DFT results

tetragonal Ag<sub>2</sub>In<sub>3</sub> (100) (P4/mbm, tetragonal), film 3.7 angstroms in thickness by r2SCAN -> average nearest-neighbor distance ⟨d<sub>NN</sub>⟩ 2.852 Å, vertical distance between the film's topmost and bottommost nuclei 2.105 Å, minimum atomic pair distance r<sub>min</sub> 2.800 Å
monoclinic Sc<sub>6</sub>BiSe<sub>3</sub> (010) (P2<sub>1</sub>/m, monoclinic), film 7.7 angstroms in thickness by r2SCAN -> average nearest-neighbor distance ⟨d<sub>NN</sub>⟩ 2.728 Å, vertical distance between the film's topmost and bottommost nuclei 6.627 Å, minimum atomic pair distance r<sub>min</sub> 2.590 Å